Simulation summary

DFT-HSE06 run on K2CaMgH6 (potassium calcium magnesium hydride) (space group Fm-3m, cubic) finished: theoretical E_g (direct) = 4.39 eV
DFT-HSE06 run on CsCl-type potassium fluoride finished: theoretical E_g (direct) = 8.95 eV [experiment: KF (Fm-3m): band gap = 10.9 eV]
DFT-r2SCAN run on rock-salt caesium chloride finished: theoretical E_g (direct) = 5.50 eV [experiment: CsCl (CsCl type, Pm-3m): band gap = 8.3 eV (mostly low-temperature values)]
r2SCAN+rVV10 run on potassium tribromide (space group Pnnm, orthorhombic) finished: theoretical E_g (direct) = 2.49 eV